First-principles data

DFT-HSE06 gives Cr_Si in alpha-quartz silicon dioxide (charge 0, spin 1, about C2 symmetry, nucleus: Si with 4 O at 1.61 to 1.62 Å, 3.13 Å from the atom with the most spin, mean of 2 alike, the lower in isotropic coupling's size of 2 such) a site spin magnetisation (Voronoi-cell integration) of 0.005 electrons, a PAW-sphere s spin population of the atom of 0.001 electrons, an integrated p spin density inside the atomic PAW sphere of 0.002 electrons and a Nd↑ − Nd↓ in the atom's PAW sphere of 0.001 electrons.